Calculated properties

We ran LAK on r2SCAN geometries on an O atom (bonded to 3 Ga; 3.14 Å from the defect) at an O vacancy (charge 0; the missing O was bonded to 3 Ga; nearest metals Ga at 1.4 Å, Ga at 1.7 Å, Ga at 2.1 Å, Ga at 3.1 Å and Ga at 3.6 Å) in a-InGaO (In:Ga = 1:5) (remark: such values missed their lab check; a learned potential made the glass) and found that its nuclear quadrupole coupling constant C_Q of ¹⁷O is 5.33 MHz.

We ran HSE06 on r2SCAN geometries on an O atom (bonded to 2 In and 1 Ga; 2.74 Å from the defect) at interstitial H (charge +1; as a hydroxyl; nearest metals Zn at 2.4 Å, Ga at 2.5 Å, Zn at 2.5 Å, In at 2.9 Å and In at 3.1 Å) in amorphous phase of In-Ga-Zn-O with 3:2:1 cation stoichiometry (remark: such values missed their lab check; a learned potential made the glass) and found that its nuclear quadrupole coupling constant C_Q of ¹⁷O is 4.58 MHz.

We ran LAK on r2SCAN geometries on an O atom (bonded to 4 In; 2.73 Å from the defect) at an O vacancy with one H 2.5 Å away (charge -1; as H on metal; the missing O was bonded to 3 In; the metals nearest to the vacant site are In at 1.6 Å, In at 1.9 Å, In at 2.2 Å, Ga at 3.2 Å and In at 3.5 Å) in a-InGaO (In:Ga = 1:1) (remark: such values missed their lab check; a learned potential made the glass; metals trap two of the electrons, and in HSE06 such forms are almost never as stable as charge +1) and found that its nuclear quadrupole coupling constant C_Q of ¹⁷O is -2.68 MHz.

We ran LAK on r2SCAN geometries on an O atom (bonded to 2 In and 1 Ga at 1.85 to 2.13 Å) in amorphous phase of In-Ga-Zn-O with 4:1:1 cation stoichiometry (pristine structure from quench run 7) (remark: such values missed their lab check; a learned potential made the glass) and found that its nuclear quadrupole coupling constant C_Q of ¹⁷O is 4.71 MHz.

When an O atom (bonded to 1 Ga and 2 Zn; 3.06 Å from the defect) at an O vacancy holding one H (charge +1; as H on metal; the missing O was bonded to 2 Ga and 1 Zn; nearest metals Zn at 1.9 Å, Ga at 2.0 Å, Ga at 2.5 Å, Ga at 3.1 Å and Ga at 3.2 Å) in amorphous Ga-Zn oxide (Ga:Zn = 2:1) is calculated with LAK on r2SCAN geometries (remark: such values missed their lab check; a learned potential made the glass), the nuclear quadrupole coupling constant C_Q of ¹⁷O is 5.14 MHz.

We ran r²SCAN on an O atom (bonded to 3 In and 1 Zn; 3.66 Å from the defect) at an O vacancy holding one H (charge +1; as H on metal; the missing O was bonded to 2 In and 2 Zn; nearest metals Zn at 1.9 Å, In at 2.2 Å, In at 2.3 Å, Zn at 2.7 Å and In at 3.8 Å) in a-InZnO (In:Zn = 5:1) (remark: such values missed their lab check; a learned potential made the glass) and found that its nuclear quadrupole coupling constant C_Q of ¹⁷O is 1.50 MHz and its quadrupolar asymmetry is 0.64.

We ran r²SCAN on an O atom (neighbours Ga at 1.87 Å (which has 4 O), Ga at 1.91 Å (4 O), Ga at 2.01 Å (5 O), Zn at 2.37 Å (4 O); 2.94 Å from the defect) at an O vacancy (charge 0; the missing O was bonded to 1 Ga and 2 Zn; nearest metals Ga at 1.5 Å, Zn at 1.5 Å, Zn at 1.9 Å, Ga at 3.0 Å and Zn at 3.3 Å) in a-GaZnO (Ga:Zn = 1:2) (remark: such values missed their lab check; a learned potential made the glass) and found that its nuclear quadrupole coupling constant C_Q of ¹⁷O is 2.49 MHz and its quadrupolar asymmetry is 0.54.

When an O atom (bonded to 1 In and 2 Ga; 2.33 Å from the defect) at an O vacancy (charge +2; the missing O was bonded to 4 In; nearest metals In at 2.2 Å, In at 2.4 Å, In at 2.6 Å, Ga at 2.7 Å and In at 2.8 Å) in amorphous phase of In-Ga-Zn-O with 2:3:1 cation stoichiometry is calculated with LAK on r2SCAN geometries (remark: such values missed their lab check; a learned potential made the glass), the nuclear quadrupole coupling constant C_Q of ¹⁷O is 4.08 MHz.

When an O atom (bonded to 1 In and 3 Ga; 2.69 Å from the defect) at interstitial H (charge -1; as a hydroxyl; nearest metals Ga at 2.5 Å, Ga at 2.5 Å, Ga at 2.5 Å, Ga at 2.6 Å and In at 2.8 Å) in a-InGaO (In:Ga = 1:2) is calculated with LAK on r2SCAN geometries (remark: such values missed their lab check; a learned potential made the glass; metals trap two of the electrons, and in HSE06 such forms are almost never as stable as charge +1; includes a lasting rearrangement of the glass), the nuclear quadrupole coupling constant C_Q of ¹⁷O is 1.98 MHz.

We ran LAK on r2SCAN geometries on an O atom (bonded to 3 In and 1 Ga at 1.86 to 2.32 Å) in amorphous In-Ga oxide (In:Ga = 2:1) (defect-free, quenched sample 8) (remark: such values missed their lab check; a learned potential made the glass) and found that its nuclear quadrupole coupling constant C_Q of ¹⁷O is -3.40 MHz.

When an O atom (bonded to 1 In, 1 Ga and 2 Zn; 2.82 Å from the defect) (the lower in coupling of 2 such) at an O vacancy with one H 3.7 Å away (charge -1; as H on metal; the missing O was bonded to 1 In, 1 Ga and 2 Zn; the metals nearest to the vacant site are Ga at 1.2 Å, Ga at 1.7 Å, Ga at 2.8 Å, Zn at 3.0 Å and In at 3.3 Å) in InGaZnO₄ quenched into the amorphous state at 3 K ps⁻¹ is calculated with r²SCAN (remark: such values missed their lab check; a learned potential made the glass; it may ionize in a larger cell; metals trap two of the electrons, and in HSE06 such forms are almost never as stable as charge +1; the sign means little, as η is near 1), the nuclear quadrupole coupling constant C_Q of ¹⁷O is -1.35 MHz and the quadrupolar asymmetry is 1.

We ran HSE06 on r2SCAN geometries on an O atom (bonded to 2 In and 1 Ga; to 3 In and 1 Ga without the defect; 3.09 Å from the defect) at an O vacancy with one H 3.9 Å away (charge -1; as H on metal; the missing O was bonded to 1 In and 2 Ga; the metals nearest to the vacant site are In at 1.4 Å, Ga at 1.7 Å, Zn at 2.2 Å, Ga at 2.8 Å and Zn at 3.6 Å) in amorphous phase of In-Ga-Zn-O with 1:2:1 cation stoichiometry (remark: such values missed their lab check; a learned potential made the glass; metals trap two of the electrons, and in HSE06 such forms are almost never as stable as charge +1) and found that its nuclear quadrupole coupling constant C_Q of ¹⁷O is 3.78 MHz.

We ran HSE06 on r2SCAN geometries on an O atom (bonded to 1 In and 3 Zn; 3.02 Å from the defect) at an O vacancy holding two H (charge +2; as one H on metal and a hydroxyl; the missing O was bonded to 2 In and 2 Zn; nearest metals Zn at 1.9 Å, In at 2.4 Å, Zn at 2.7 Å, In at 2.7 Å and Zn at 3.1 Å) in a-InZnO (In:Zn = 1:2) (remark: such values missed their lab check; a learned potential made the glass) and found that its nuclear quadrupole coupling constant C_Q of ¹⁷O is 2.37 MHz.

We ran r²SCAN on an O atom (of a hydroxyl; neighbours In at 2.19 Å (which has 6 O), In at 2.32 Å (5 O), In at 2.41 Å (6 O); H at 0.985 Å; 0.98 Å from the defect) at two interstitial H from a split H2 (charge 0; as one H on metal and a hydroxyl; the metals nearest to either H are Zn at 1.7 Å, Zn at 2.0 Å, In at 2.5 Å, In at 2.6 Å and In at 2.6 Å) in amorphous phase of In-Ga-Zn-O with 5:1:3 cation stoichiometry (remark: such values missed their lab check; a learned potential made the glass) and found that its nuclear quadrupole coupling constant C_Q of ¹⁷O is -4.88 MHz and its quadrupolar asymmetry is 0.38.

We ran HSE06 on r2SCAN geometries on an O atom (bonded to 3 Ga; 3.80 Å from the defect) at an O vacancy (charge +2; the missing O was bonded to 2 Ga and 1 Zn; nearest metals Ga at 2.1 Å, Ga at 2.5 Å, Zn at 2.6 Å, Ga at 2.9 Å and Ga at 3.3 Å) in amorphous Ga-Zn oxide (Ga:Zn = 5:1) (remark: such values missed their lab check; a learned potential made the glass; includes a lasting rearrangement of the glass) and found that its nuclear quadrupole coupling constant C_Q of ¹⁷O is 5.59 MHz.

We ran HSE06 on r2SCAN geometries on an O atom (bonded to 3 In and 1 Ga; 2.41 Å from the defect) at an O vacancy (charge +2; the missing O was bonded to 3 In and 1 Ga; nearest metals Ga at 2.0 Å, In at 2.3 Å, In at 2.7 Å, In at 2.8 Å and In at 3.1 Å) in a-InGaO (In:Ga = 3:1) (remark: such values missed their lab check; a learned potential made the glass) and found that its nuclear quadrupole coupling constant C_Q of ¹⁷O is 3.21 MHz.